Calculated properties

## gaseous Ni(C4H11NO)(acac)2 (C4H11NO has SMILES CN(C)CCO), from the crystal with space group P-1, 2 formula units per primitive cell
r2SCAN on an unrelaxed geometry taken from a crystal results
energy of the S = 0 state relative to the S = 1 state: 175 kJ/mol